With MACE-MPA-0 (machine-learned potential), we obtain for a neutral missing sulfur atom (site 1 of 2) in ordered GeS0.5Se0.25Te0.25 (No. 6) (relative to the pure elements, supercell of 32 atoms) (remark: doubtful: it includes the strain energy of another functional's geometry) a formation enthalpy of 2.2 eV.

With vdW-DF-cx, we obtain for a neutral Mo-on-W antisite (site 1 of 2) in W2MoS4Se2 (P3m1) (36-atom cell, from the pure elements) (remark: doubtful: it includes the strain energy of another functional's geometry) a formation enthalpy of -0.4 eV.

Calculations on a neutral copper interstitial defect in ordered Si0.5Ge0.5 (No. 164) (Si-rich environment, 36 atoms per supercell) with DFT-PBE (remark: doubtful) yield a formation enthalpy of 1.3 eV.

With DFT (LDA), we obtain for a neutral missing molybdenum atom in TaMoSe4 (No. 187) (relative to the pure elements, supercell of 24 atoms) (remark: doubtful: it includes the strain energy of another functional's geometry) a formation enthalpy of 5.1 eV.

With PET-MAD-S 1.6 (machine-learned potential), we obtain for a neutral missing gallium atom (site 2 of 4) in ordered Ga0.5Al0.5As0.375Sb0.625 (No. 1) (relative to the pure elements, supercell of 32 atoms) a formation enthalpy of 2.7 eV.

With PET-OMat-S (machine-learned potential), we obtain for a neutral missing selenium atom in sulvanite-type Cu3TaSe4 (relative to the pure elements, supercell of 32 atoms) a formation enthalpy of 3.7 eV.

With DFT-PBE, we obtain for a neutral missing oxygen atom in cubic CsO4Cl (relative to the pure elements, supercell of 24 atoms) a formation enthalpy of 0.3 eV.

With DFT (LDA), we obtain for a neutral Mg interstitial in MgZn2Se3 (P3m1) (24-atom cell, from the pure elements) (remark: doubtful: it includes the strain energy of another functional's geometry) a formation enthalpy of 1.5 eV.

With DFT-PBEsol, we obtain for neutral interstitial barium in BaHfAl4 (No. 160) (referenced to the elemental phases, 24 atoms per supercell, biaxial ε_∥ = +1% in (111)) (remark: doubtful: it includes the strain energy of another functional's geometry) a formation enthalpy of 4.5 eV.

With PBEsol+D3(BJ), we obtain for a neutral hydrogen interstitial defect in NaAlSi (No. 129) (referenced to the elemental phases, 24 atoms per supercell, biaxial ε_∥ = +0.75% in (001)) (remark: doubtful: it includes the strain energy of another functional's geometry) a formation enthalpy of 0.4 eV.

With PET-MAD-S 1.6 (machine-learned potential), we obtain for a neutral Cd interstitial in AuCdSb (F-43m) (24-atom cell, from the pure elements) a formation enthalpy of 1.6 eV.

With DFT-r2SCAN, we obtain for a neutral missing iron atom in NiFe (No. 166) (Ni-rich environment, 32 atoms per supercell) (remark: doubtful: it includes the strain energy of another functional's geometry) a formation enthalpy of 1.7 eV.

Calculations on a neutral cadmium-on-tellurium antisite defect in sphalerite-type CdTe (Te-rich environment, 32 atoms per supercell) with PBE+D4 (remark: doubtful: it includes the strain energy of another functional's geometry) yield a formation enthalpy of 3.9 eV.

Calculations on a neutral Ge vacancy (site 10 of 10) in SnGe10Si (Pm) (24-atom cell, from the pure elements) with SevenNet-0 (machine-learned potential) yield a formation enthalpy of 0.9 eV.

With DFT-PBEsol, we obtain for a neutral Ge-on-Si antisite (site 3 of 4) in GeSi2N4 (Pm) (28-atom cell, from the pure elements) a formation enthalpy of 2.3 eV.

With DFT-PBE, we obtain for a neutral missing chlorine atom in Rb2WCl6 (No. 225) (relative to the pure elements, supercell of 36 atoms) a formation enthalpy of 3.0 eV.